rev-vdW-DF2 gives the dissociation step CH2OH(a) → CH2(a) + OH(a) on the Si-terminated (10-11) slab of hexagonal MoSi2 (remark: not checked against measurements; the surface itself rearranges) a surface reaction energy ΔE, each adsorbate in its own cell of -1.56 eV.
B2GP-PLYP-D3(BJ)//ωB97X-D3(BJ) predicts that the gas-phase dissociative ionization e⁻ + Mo(PhEt)(CO)3 → Mo(PhEt)(CO)2 + CO⁺ + 2 e⁻ (PhEt: ethylbenzene) (remark: not checked against measurements) has a 0 K thermochemical threshold energy of 16.39 eV.
r²SCAN+rVV10 predicts that the reaction Ru(tmm)(CO)3 → Ru(tmm)(CO)2* + CO (Ru(tmm)(CO)3 = tricarbonyl(trimethylenemethane)ruthenium) at a full inhibitor layer of butylphosphonic acid (bound by BuPO3H2 + OH* → PC4H10O3* + H2O; 3.3 per nm²), less one molecule per cell, on a-HfO2 with a surface OH coverage of 6.7 per nm² (lateral cell area: 1.19 nm²) (remark: not checked against measurements; one patch of a glass that a learned potential made) has a reaction energy from the separated reactants to the adsorbed products of 0.92 eV and a ΔE, separated reactants → separated products of 1.04 eV.
r²SCAN+rVV10 predicts that Y,Ta-codoped polar orthorhombic HfO2 (Pca2₁) with 6.25% Y and 6.25% Ta on the cation sites (σ = 0, Hf28Y2Ta2O64 SQS (one configuration), homogeneous P reversal through P4_2/nmc) has an average anion displacement relative to the cations of 0.570 Å and a Z* of an anion averaged over its travel of -1.95 e.